Calculations on a C atom (in C4H10AlO; bonded to H, O and 2 C) of reacted AlMe2(OiPr) (split into C4H10AlO (on Rh) and CH3 (on Rh)) on pristine Rh(111) (at a coverage of 1.01/nm²) with r2SCAN+rVV10 (remark: other products may be lower) yield a C-H bond distance of 1.10 Å, a C-O bond distance of 1.43 Å, a d(C–C) of 1.51 Å and a z − z(top heavy atom of the adsorbate-free surface) of 3.3 Å.
Calculations on an isolated system of one neutral helium atom and one neutral zinc atom (lowest electronic state found, head-on collision, vs. center-of-mass energy) with scalar-relativistic r2SCAN (remark: not checked against measurements) yield a closest-approach distance at 1 eV of 1.811 Å, a closest-approach distance at 3 eV of 1.399 Å, a closest-approach distance at 10 eV of 1.052 Å, a closest-approach distance at 30 eV of 0.802 Å, a closest-approach distance at 100 eV of 0.555 Å and a closest-approach distance at 300 eV of 0.3697 Å.
Calculations on the reaction Si2* → 2 Si* on Si-terminated MnP-type RhSi(011) (axes b < a < c) with harmonic transition-state theory on rev-vdW-DF2 (remark: this method missed its lab check on barriers) yield a log10 k$_{fwd}$ (s⁻¹) at 200 °C of 11.8, a log10 k$_{fwd}$ (s⁻¹) at 300 °C of 12.0, a log10 k$_{fwd}$ (s⁻¹) at 400 °C of 12.1 and a log10 k$_{b}$ (s⁻¹ per site, unit coverages) at 300 °C of 8.0.
Calculations on Cl substituting for one Ru atom 0.8 Å beneath the stepped Ru(10$\bar{1}$5) surface (Cl does not stay on-site when relaxed) with rev-vdW-DF2 (remark: this method missed its lab check on pure metals; metastable, as the impurity lies lower away from the site) yield a Cl_Ru defect formation energy with chemical potentials fixed by gas-phase HCl minus ½ H$_{2}$ for Cl and the elemental solid for Ru of 0.08 eV and a seg. energy (ref. like site at depth 3.9 Å, negative favors this site) of -4.10 eV.
With a collision-limit estimate on ωB97M-V//PBE0-D3(BJ), we obtain for the gas-phase reaction Ni(CO)3(NMe3) → Ni(CO)2(NMe3) + CO (remark: not checked against measurements) a log10 of an upper bound on the high-pressure rate constant in s⁻¹ at 200 °C of 8.3, a log10 of an upper bound on the high-pressure rate constant in s⁻¹ at 300 °C of 10.1 and a log10 of an upper bound on the high-pressure rate constant in s⁻¹ at 400 °C of 11.4.
Calculations on trigonal GaIY in P$\bar{3}$m1, #164 (crystal structure from r2SCAN) with LAK + Boltzmann transport with a constant mean free path (remark: the same calculation in r2SCAN missed its lab check; without dispersion, so weakly bound layers or chains may lie too far apart; so anisotropic that a polycrystal's value can lie far from the mean) yield a 295 K ordinary Hall coeff. (low field, B along a, − for electrons, + for holes) of 57.8 ×10⁻¹⁰ m³/C, a low-field ordinary R$_{H}$ (295 K, H ∥ c) of -77.6 ×10⁻¹⁰ m³/C and a directionally averaged low-field Hall coefficient R$_{0}$ at T = 295 K of 12.7 ×10⁻¹⁰ m³/C.
With DFT-HSE06, we obtain for a $\mathrm{O_{N}}$-$\mathrm{O_{i}}$ pair in β-trisilicon tetranitride (charge 0, spin 1/2, on the N site with 3 Si at a mean 1.73 Å, about Cs symmetry, nucleus: N with 3 Si at 1.71 to 1.74 Å, 2.58 Å from the atom with the most spin) a l = 1 component of the spin population in the atom's PAW sphere of 0.030 electrons.
Calculations on ZrCl$_{4}$ adsorbed on the bare (100) facet of Cu (molecularly adsorbed at 0.99 per nm²) with rev-vdW-DF2 (remark: the same calculation in r2SCAN+rVV10 missed its lab check) yield a ΔE$_{ads}$ (negative means binding) of -1.31 eV.
Calculations on a Zn atom (bonded to 4 O at 1.91 to 2.20 Å) in a-InGaZnO$_{4}$ (low density, 5.53 g/cc) (defect-free quenched configuration #4) with LAK on r2SCAN geometries (remark: such values missed their lab check; a learned potential made the glass) yield a zinc-67 quadrupolar coupling C_Q of -38.8 MHz.
Calculations on the gas-phase ligand exchange Mo(CH2CHCH2)Cp(CO)2 + AlH3 → MoHCp(CO)2 + AlH2(CH2CHCH2) with r2SCAN-D4//ωB97X-D3(BJ) (remark: not checked against measurements; one step's saddle wasn't found in DFT) yield a 298 K enthalpy of the transition structure for elementary step 1 of 2 on the singlet PES relative to infinitely separated reactants of 46.9 kJ mol⁻¹.
With RPBE//rev-vdW-DF2, we obtain for the elementary step CH$_{3}$N(CH$_{2}$)CH$_{2}$* → CH$_{3}$N(CH)CH$_{2}$* + H* at the Al/Ir-terminated (110) surface of IrAl (remark: not checked against measurements) a Δ$_{r}$E for separately adsorbed species of -0.43 eV.
Calculations on the splitting of a free MoOFCl molecule into neutral MoOCl and F fragments with PBE0-D3(BJ)//ωB97X-D3(BJ) (remark: not checked against measurements) yield a bond dissociation energy (BDE) at 0 K of 5.51 eV.
With DFT-HSE06, we obtain for O at an interstitial site in amorphous In-Zn oxide (In:Zn = 5:1 at. ratio) (at a site where it rests at charge 0 as a peroxide ion, with O bonded to In at 2.31 Å, In at 2.36 Å, In at 2.42 Å, and O bonded to Zn at 2.06 Å, In at 2.20 Å, In at 2.39 Å, Fermi level at the conduction band minimum, against ½O2) (remark: a learned potential made the glass; not checked against measurements, and a related check on crystals missed; one site in one model) a defect formation energy, q = 0 of 0.45 eV and a defect formation energy, q = -2 of -0.17 eV.
With a collision-limit estimate on PBE0-D3(BJ), we obtain for the gas-phase reaction ScPh3 → ScPh2 + Ph (remark: not checked against measurements) a log10 of an upper bound on the high-pressure rate constant in s⁻¹ at 200 °C of -16.6, a log10 of an upper bound on the high-pressure rate constant in s⁻¹ at 300 °C of -10.2 and a log10 of an upper bound on the high-pressure rate constant in s⁻¹ at 400 °C of -5.7.
With r2SCAN+rVV10, we obtain for the etch step (*Ge)(*GeH)(*Si)Si(OH) + H2O(g) → (*Ge)(*GeH)Si(OH)2 + *SiH (H2O breaking the Si-Si back bond) on Si$_{0.5}$Ge$_{0.5}$(100) with each Si–Ge dimer capped by OH at Si and H at Ge, alternating sides along the row (scission of the 2.36 Å bond at the Si center initially coordinated by one O (1.66 Å), one Si (2.36 Å) and two Ge (2.40, 2.47 Å), 1.22 nm² cell) (remark: not checked against measurements; one random arrangement of the alloy) a reactant adsorption energy (negative if bound) of -0.69 eV and a product energy relative to the separated reactants of -0.65 eV.
Calculations on a surface Mo atom (bonded to 10 Mo, and to O of the adsorbate; 0.1 Å above the adsorbate-free surface's top heavy atom) beside intact adsorbed RuCpEt(CO)2 on bare Mo(110) (coverage 0.89 per nm²) with r2SCAN ΔSCF on r2SCAN+rVV10 geometries (remark: its lab check passed, but had no case like this) yield an E$_{B}$(Mo 3d5/2) (E$_{F}$ = 0, calibrated to one experimental line) of 227.89 eV, an E$_{B}$(Mo 3d5/2) − E$_{B}$(substrate Mo 3d5/2) of -0.01 eV, an initial-state contribution to the Mo 3d5/2 core-level shift relative to the substrate peak of 0.15 eV and a screening component of the substrate-referenced molybdenum 3d5/2 binding-energy shift of -0.16 eV.